First-principles data

Compound, Symmetry, System, Functional, Remark, Result
trigonal ordered Hf₀.₄Zr₀.₂Ti₀.₄S₂, P3m1, "Bi_Ti (site 1 of 2), 1 in 6", HSE06, doubtful: it includes the strain energy of another functional's geometry, energy of substitution 4.5 eV
orthorhombic SrPd₂Sb, Pnma, "(100) surface plane, 11.6 Å film", HSE06, -, theoretical band gap E_g 0.0 eV
Hf3Ti2Se9Te, P3m1, "neutral Ti vacancy (next to 6 Se), 45-atom cell", r2SCAN, -, "near-Fermi-level density of states (DOS, window half-width ≈ 0.4 eV) 0.205 states/eV per atom"
MgZn6Ga2, Immm, "(010) surface, 14.9 Å film", SevenNet-0 (machine-learned potential), -, specific surface energy 0.8 J m⁻²